DFT results

* gas-phase reaction WOI3 → WI3 + O: a collision-limit estimate on r2SCAN-D4//PBE0-D3(BJ) with Lindemann falloff (remark: not checked against measurements) log10 of an upper bound on the rate constant in s⁻¹ (300 °C, in 100 Pa of N2) -47.1
* slab model of the orthorhombic Pca21 ZrO2 (011) surface (free-standing, 8 cation layers), polar c axis, F⁻ adsorption on the positive face and F-for-O substitution on the negative face, 2 of each per 38 Å² surface cell: r2SCAN on r2SCAN+rVV10 geometries (remark: not checked against measurements; includes the effect of the field from its faces' net charge; it may have no barrier to the lower form; only metastable) excess energy per surface area (mean of both faces, relative to the crystal and free HF and H2O at 0 K) 0.578 J/m², energy relative to the bulk monoclinic (P21/c) phase and free HF and H2O at 0 K 220.5 meV per cation